We ran HSE06@PBE on ordered GeS0.5Te0.5 (R3m) ((10-10) plane strained biaxially by +1%) and found that its computed band gap Eg is 0.47 eV. When SnSi4Ge5 (R3m) (-2% biaxial strain in the (11-20) plane) is calculated with MACE-MPA-0 (machine-learned potential), the elastic strain energy is 8.588 meV per atom and the average in-plane stress (tensile positive) is -3.027 GPa. We ran PBE+D3(BJ) on TaMoS4 (P-6m2) ((0001) plane strained biaxially by +3%) and found that its DOS within ~0.2 eV of EF is 0.409 states/eV per atom, its elastic strain energy is 25.44 meV per atom and its average in-plane stress (tensile positive) is 7.371 GPa. We ran PBEsol on Tl2LiSbI6 (Fm-3m) (remark: without LO-TO splitting) and found that its highest-frequency Γ mode without LO–TO splitting is 241 1/cm. We ran PET-OMat-S (machine-learned potential) on ZrNi6Si6 (P6/mmm) (ε_[0001] = +0.75%, uniaxial) and found that its elastic strain energy is 0.688 meV per atom and its uniaxial stress σ (positive in tension) is 2.503 GPa. When TaRu2Al (P4/mmm) (-1.5% uniaxial strain along [100]) is calculated with PBE, the lattice constant c is 6.117 Å, the ρ is 11.58 g/cc, the mean nearest-neighbour distance is 2.664 Å, the shortest Ru–neighbor distance in the first coordination shell is 2.654 Å, the longest Ru bond length in the first coordination shell is 3.130 Å and the average strain perpendicular to the loading direction is 0.390 %. When Cs2Ge2Cl3Br3 (P4mm) (in the unit cell of Cs2Sn2Cl3Br3) is calculated with HSE06@PBE, the computed minimum vertical band gap is 1.733 eV. We ran WC on pyrite-type CdSe2 and found that its VRH shear modulus G is 20.63 GPa, its Young's modulus (Voigt–Reuss–Hill average) is 55.66 GPa, its second-order elastic constant C11 is 86.62 GPa, its second-order elastic constant C12 is 48.76 GPa and its second-order elastic constant C44 is 21.85 GPa. We ran PBEsol on Sr2MnFeO6 (P4/mmm) ((100) plane strained biaxially by +0.8%) and found that its V/N is 11.1 Å^3/atom. We ran r²SCAN on ordered In1.5Ga0.5S3 (R3) and found that its hole effective mass (harmonic mean over directions) is 0.688 m_e. We ran PBE on Fe3Al4Sn6 (P6_3/mmc) and found that its maximum atom-resolved spin moment is 1.260 μB. When Ga6N5P (P3m1) is calculated with PBEsol (remark: without LO-TO splitting), the highest-frequency Γ mode without LO–TO splitting is 660 1/cm. We ran PBEsol on YScInN3 (P3m1) and found that its V/N is 12.6 Å^3/atom. We ran HSE06@PBE on InGa5N6 (Cm) and found that its computed band gap Eg is 2.48 eV. We ran PBE on a two-dimensional crystal of MnBi2S4 and found that its maximum atom-resolved spin moment is 4.356 μB. We ran MACE-MPA-0 (machine-learned potential) on NaCdHBr2 (Pmmm) and found that its frequency of the lowest Γ-point optical mode (negative values denote imaginary frequencies) is 36.68 1/cm.